Simulation summary

| Crystal | Space group | System | Functional | Remark | Surface energy γ [J m-2] |
|---|---|---|---|---|---|
| Mg5Pd6Sn | P2/m | (001) surface, 19.9 Å film | HSE06 hybrid DFT | doubtful: it includes the strain energy of another functional's geometry | 1.19 |